DFT results

mBEEF gives a (112̄0)-oriented surface of rhombohedral ordered Mg₀.₅Cd₀.₅Te (R3m, No. 160) (4.6 Å film) a VBM depth below vacuum of 6.0 eV.

HSE06 hybrid DFT predicts that monoclinic KNa₂O₃PS (Cm, No. 8) has a calculated largest E_g near the Fermi energy of 5.430 eV and a calculated energy gap between occupied and unoccupied states of 5.430 eV.

SevenNet-0 (machine-learned potential) predicts that tetragonal Fe₂GePY (I4mm, No. 107) has a V/N of 15 Å³/atom.

r2SCAN meta-GGA gives the Nᵢ⁰ defect in orthorhombic Al₂Pd₅U (Fmmm, No. 69) (32-atom cell, from the pure elements) (remark: doubtful) a ΔE_f of 0.3 eV.